| crystal | case | method | remark | core-level Ge 3d5/2 binding energy (from the vacuum level of the adsorbate-free surface, calibrated to one measured line) [eV] | core-level Ge 3d5/2 binding-energy shift (relative to the substrate's own line) [eV] |
|---|---|---|---|---|---|
| pristine p(2×2)-reconstructed Ge(100) with buckled dimers | surface Ge atom (bonded to 3 Ge, and to Si of the adsorbate; 0.4 Å below the adsorbate-free surface's top heavy atom) beside reacted SiH3Cl (split into SiH3 (on Ge) and Cl (on Ge)), adsorbate coverage of 0.78 per nm² | PBEsol ΔSCF on r²SCAN+rVV10 geometries | its lab check passed, but had no case like this; a 3p hole stands in for the 3d one; other products may be lower | 33.86 | 0.03 |